{"compound": "baddeleyite-type hafnium dioxide", "system": "Mg_Hf-Si_Hf pair, charge -1, spin 1/2, about C1 symmetry, nucleus: O with 1 O at 2.08 Å and 3 Hf at 2.09 to 2.15 Å, 2.08 Å from the atom with the most spin", "method": "DD-PBE0 on HSE06 geometries", "remark": "this charge is never the stable one", "isotropic ¹⁷O hyperfine coupling a [MHz]": -76.5, "axial ¹⁷O hyperfine coupling b (A∥ = a + 2b) [MHz]": -73.0, "quadrupole coupling eQVzz/h of ¹⁷O [MHz]": -5.72, "net spin on the atom (in its Voronoi cell) [electrons]": 0.438}